DFT results

- Al4SiO8(001) (C2/m, #12), 14.8 Å thick film: rigid-ion Morse (force field) surface energy per unit area 2.60 J m-2